Simulation summary

Calculations on the wet-etch step in which aqueous F⁻ breaks the Ge-O bond of the GeO cluster model Ge(OH)-OGeOH (3 extra explicit H2O, [etchant] = 1 M, associative pathway) with ωB97M-V/C-PCM//B3LYP-D4 (remark: this method missed its lab check; the change with temperature is unreliable; counts from a minimum that may not be reached) yield a log10 of the pseudo-first-order Eyring rate constant per bond in s⁻¹ at 80 °C and 1 mol/L etchant of 2.6.
With r2SCAN+rVV10, we obtain for P21/c-phase ZrO2 with 3.12% of the cation sites taken by Y and 1.56% of the anion sites taken by Cl (zero stress, one Zr31YO63Cl special quasirandom structure (SQS)) a direction-averaged clamped-strain static permittivity of 20.1, a smallest principal component of the clamped static dielectric tensor of 16.6, an intermediate principal clamped static permittivity ε^S of 20.9 and a largest principal static relative permittivity ε^S of 22.8.
Calculations on Ca diffusing by the vacancy mechanism in N3Nb4 (space group I4/mmm, no. 139) (substitutional on the Nb site, paired with V_Nb) with r²SCAN yield a QB(Ca, TS) from Bader charge analysis of 1.30 e, a magnetic moment of Ca at the transition state of 0 Bohr magnetons, a defect relaxation volume in the saddle-point configuration of 3.2 Å³ and a closest Ca-N contact in the saddle-point configuration of 2.25 Å.
Calculations on Fe on Ga's site next to Zn on Ga's site in β-Ga2O3 (space group C2/m) (charge +1, spin 3/2, on the Ga site with 4 O at a mean 1.84 Å and the Ga site with 6 O at a mean 2.00 Å, about C1 symmetry, nucleus: O with 1 Fe at 1.86 Å and 2 Ga at 1.89 Å, 1.86 Å from the atom with the most spin) with HSE (remark: the ground state is unsure) yield a PAW-sphere p spin population of the atom of 0.018 electrons.
With HSE06 on r2SCAN geometries, we obtain for an In atom (bonded to 5 O; to 6 O without the defect; 2.46 Å from the defect) at an O vacancy holding one H (charge +1; as H on metal; the missing O was bonded to 2 In and 2 Zn; nearest metals Zn at 1.7 Å, Zn at 1.8 Å, In at 2.5 Å, In at 2.7 Å and Zn at 3.6 Å) in amorphous In-Ga-Zn oxide (In:Ga:Zn = 3:1:1) (remark: such values missed their lab check, which had only other elements; a learned potential made the glass) a ¹¹⁵In NMR quadrupolar coupling parameter C_Q of -275 MHz.
With r²SCAN, we obtain for an O atom (bonded to 3 In and 1 Zn; 3.24 Å from the defect) at an O vacancy (charge +2; the missing O was bonded to 3 In and 1 Zn; nearest metals Zn at 2.1 Å, In at 2.5 Å, In at 2.6 Å, In at 2.8 Å and Zn at 3.1 Å) in amorphous indium gallium zinc oxide with an atomic ratio of In:Ga:Zn = 5:1:3 (remark: such values missed their lab check; a learned potential made the glass; includes a lasting rearrangement of the glass) a ¹⁷O QCC (C_Q) of -2.78 MHz and a η (EFG) of 0.70.
Calculations on the reaction Ta((CH3)3CN)(N(CH3)2)3(NH3)* → Ta((CH3)3CN)(HN(CH3)2)(N(CH3)2)2(NH2)* on N-terminated ε-TaN(10-11) with optB88-vdW//rev-vdW-DF2 (remark: this method puts whole depositions too far uphill; a pose with a barely broken bond is lower) yield a ΔEr (each adsorbed species calculated separately) of -0.62 eV.
With optB88-vdW on rev-vdW-DF2 geometries, we obtain for an ordered monolayer of the phosphonic acid C2H7O3P (R-PO(OH)2 → RPO3H* + ½ H2, R = ethyl) on bare Pt(111) substrate (1-molecule cell, 3.75 molecules/nm²) (remark: this kind of calculation missed its lab check; such changes were mostly too negative; noisy by about 0.05 eV) an overlayer-induced change in work function ΔW of -1.72 eV.
With r2SCAN+rVV10, we obtain for the band of the antisymmetric C-H stretch of CH3 bonded to N (the lower in wavenumber of 2 such; 4 modes per cell) at the reacting site after the step Ti(NMe2)4 → Ti(NMe2)3* + NMe2* on ruthenium(0001) carrying a quarter monolayer of oxygen in hcp hollows, (2×2) (computational cell 1.0 nm² in area) (remark: not checked against measurements; the product may have lower forms) a per-cell infrared absorption intensity for light polarized normal to the surface of 20 km/mol.
Calculations on a Zn atom (with a share of the trapped electrons; neighbours O at 1.96, 1.98 and 2.07 Å; nearest metal In at 2.62 Å; 3.88 Å from the defect) at interstitial H (charge -1; as a hydroxyl; nearest metals Zn at 2.5 Å, In at 2.6 Å, In at 2.6 Å, Zn at 2.7 Å and In at 2.9 Å) in a-InZnO (In:Zn = 2:1) with r²SCAN (remark: such values missed their lab check; a learned potential made the glass; it may ionize in a larger cell; metals trap two of the electrons, and in HSE06 such forms are almost never as stable as charge +1; includes a lasting rearrangement of the glass; the sign means little, as η is near 1) yield a ⁶⁷Zn quadrupole coupling constant (C_Q) of -15.3 MHz and a η (EFG) of 0.86.
With rev-vdW-DF2, we obtain for an ordered monolayer of the thiol C8H18S (R-SH → RS* + H*, R = octyl, H* on a surface anion) on bare tetragonal SrTiO3(001), SrO-ended (3-molecule cell, 4.95 molecules/nm²) (remark: protons moved, so the layer isn't quite the equation's product) a number of gauche defects in the chains of 0 per cell, an average number of bonds formed with the substrate of 2 per molecule and an average adsorbate–substrate bond length d(S–Sr) of 3.11 Å.
With ωB97M-V/SMD//B3LYP-D4, we obtain for Ge-Si oxidation in Ge(OH)3-SiH3 (cluster model for SiGe) by peroxyethanoic acid with added HF, aqueous (3 extra explicit H2O, preassociated etchant at 1 mol/L, multistep oxidation) (remark: this method missed its lab check; ωB97M-V's barriers for Ge and SiGe are far above those from measured etch rates) a ΔE‡_elec(gas) contribution to ΔG‡ (25 °C) of 17.3 kJ/mol, an implicit solvation contribution to the free energy barrier at 25 °C of 64.8 kJ/mol, a zero-point energy contribution to the Gibbs free energy of activation at 25 °C of -9.0 kJ/mol, a thermal enthalpy contribution to the Gibbs free energy of activation at 25 °C of -1.4 kJ/mol and an entropic component of the activation free energy (−TΔS, 25 °C) of 3.7 kJ/mol.